First-principles data

rutile-type iridium dioxide(101) surface, 12.9 Å slab; r²SCAN+D3(BJ); electron work function 5.33 eV
ordered TaW₄.₅Mo₀.₅(101̄0) surface [P3̄m1], 11.6 Å slab; r²SCAN+D3(BJ)-ATM; electron work function 4.17 eV
Au1 Ga1(110) surface [Pnma], 9.3 Å slab; DFT (PBEsol); electron work function 4.43 eV
AuBiAs [P213], (001) surface, 9.8 Å film; BLYP; electron work function 3.97 eV
Ga2 Pd2 Pt1 Rh1(110) surface [Pmc2₁], 10.8 Å slab; r²SCAN+SOC; electron work function 4.76 eV
Au5 Sc1(101̄0) surface [P6̄2m], 17.3 Å slab; hybrid DFT (HSE06); electron work function 4.54 eV
HP-LaPdSn(101̄0) surface, 6.6 Å slab; rev-vdW-DF2; electron work function 2.93 eV
As1 Hf1(001) surface [Cmcm], 10.9 Å slab; BEEF-vdW; electron work function 3.36 eV
La6 P5 S1(010) surface [C2/m], 18.9 Å slab; hybrid DFT (HSE06); electron work function 2.85 eV
Co2 Cu1 Ti2(100) surface [P4/mbm], 10.0 Å slab; r²SCAN+rVV10; electron work function 4.02 eV
PdCuAl2 [Fm-3m], (110) surface, 10.6 Å film; r²SCAN+SOC; electron work function 4.76 eV
Ba1 In4 Sb2(010) surface [C2/m], 10.2 Å slab; DFT (PBEsol); electron work function 3.75 eV
Ag2 Au3 In1(100) surface [Pmmn], 4.8 Å slab; WC; electron work function 4.71 eV
Al2 Cu4 Y1(101) surface [I4/mmm], 11.9 Å slab; r²SCAN+SOC; electron work function 4.72 eV
Mo3Zn2N [P4132], (001) surface, 5.0 Å film; DFT (PBEsol); electron work function 4.24 eV
YTaGe [P4/nmm], (100) surface, 4.0 Å film; r²SCAN+SOC; electron work function 3.31 eV
Nb1 Ni1 P2(101̄0) surface [P6₃/mmc], 11.6 Å slab; r²SCAN+rVV10; electron work function 5.02 eV
Ru2 V5(100) surface [C2/m], 9.3 Å slab; rVV10; electron work function 4.23 eV
Au1 Sn1(100) surface [Pnma], 8.7 Å slab; DFT-LDA; electron work function 4.57 eV
Au5 In1 Pd6(001) surface [Immm], 12.5 Å slab; DFT (r2SCAN); electron work function 5.16 eV
Fe5 Ir1(100) surface [Cmmm], 6.1 Å slab; DFT (r2SCAN); electron work function 4.91 eV
ordered Zr₀.₂₅Ti₀.₇₅Se₂ [R3̄m], 2D sheet, 2 monolayers; r²SCAN+D3(BJ); electron work function 5.49 eV
Hf2 N4 Ti1 Zr1(112̄0) surface [P3m1], 4.6 Å slab; SOGGA; electron work function 3.62 eV
Ge1 Se1 Te1 [Pmm2], 2D sheet, 1 monolayer; r²SCAN+rVV10 (remark: doubtful); electron work function 4.52 eV